Simulation summary

W2IrCo (space group P4/mmm), Ir_Co[0] defect, 32-atom cell, from the pure elements by GGA-PBEsol => formation energy -0.50 eV
TiV4Mo3 (space group P4/mmm), Va_Ti[0] defect, 32-atom cell, from the pure elements by rMS-RPBEl (remark: doubtful: it includes the strain energy of another functional's geometry) => formation energy 2.77 eV
TiMoCo6 (space group Pmm2), Mo_Ti[0] defect, 32-atom cell, from the pure elements by GGA-PBEsol => formation energy 0.51 eV
Na2SO3 (space group P-3), O_i[0] defect, 36-atom cell, from the pure elements by r²SCAN => formation energy -2.56 eV
Ta3W (space group R-3m), v_W[0] defect, 32-atom cell, W-rich by HSE (remark: doubtful: it includes the strain energy of another functional's geometry) => formation energy 4.16 eV
Ni3Si4 (space group P-1), neutral Ni vacancy (10-fold site), 35-atom cell, Ni-rich by GGA-PBEsol => formation energy 1.75 eV
Cd6SSeTe4 (space group P3m1), v_Te[0] defect (site 1 of 4), 36-atom cell, from the pure elements by DFT-LDA (remark: doubtful: it includes the strain energy of another functional's geometry) => formation energy 2.94 eV
Ti3TaGe2Si6 (space group C222), Ta_Ti[0] defect (next to 4 Ge and 6 Si), 48-atom cell, from the pure elements by BEEF-vdW (remark: doubtful: it includes the strain energy of another functional's geometry) => formation energy 0.41 eV
Cs5AuO2Se (space group P4/mmm), Au_Se[0] defect, 36-atom cell, from the pure elements by r²SCAN => formation energy 3.32 eV
Mg2Ag5Cu (space group Pbam), Mg_i[0] defect, 32-atom cell, from the pure elements by PET-MAD-S 1.6 (machine-learned potential) (remark: doubtful: a label or description may not fit the structure that was computed) => formation energy 1.65 eV
TiAl3 (space group P63/mmc), He_i[0] defect, 48-atom cell, Al-rich by r²SCAN => formation energy 3.44 eV
TaNbPt14 (space group P4/mmm), v_Pt[0] defect (site 5 of 5), 32-atom cell, from the pure elements by r²SCAN => formation energy 1.41 eV
Ba2AuInO4 (space group P4/mmm), In_Au[0] defect, 32-atom cell, from the pure elements by r²SCAN => formation energy 0.91 eV
ZrPd14Bi (space group P4/mmm), v_Pd[0] defect (site 5 of 5), 32-atom cell, from the pure elements by SOGGA (remark: doubtful: it includes the strain energy of another functional's geometry) => formation energy 1.74 eV
Hf3Sn2Se5Te5 (space group P1), neutral Te interstitial, 30-atom cell, from the pure elements by r²SCAN (remark: doubtful: it includes the strain energy of another functional's geometry) => formation energy 1.68 eV
NiCuAl2 (space group Cm), Ni_Al[0] defect (next to 9 Al and 3 Ni), 36-atom cell, from the pure elements by r²SCAN => formation energy -0.31 eV